{"formula": "clean surface of Al₂O₃ in the amorphous phase", "case": "surface Al atom (bonded to 3 O, and to S of the adsorbate; level with the adsorbate-free surface's top heavy atom) beside reacted EtSH (split into C2H5S (on Al) and H (on O)), at a coverage of 0.90/nm²", "xc": "r2SCAN on r2SCAN+rVV10 geometries", "remark": "one small patch, and a learned potential made the glass; other products may be lower", "ground-state QTAIM charge of Al [e]": 2.43, "final-state Bader charge of Al, including the core-hole charge [e]": 2.71}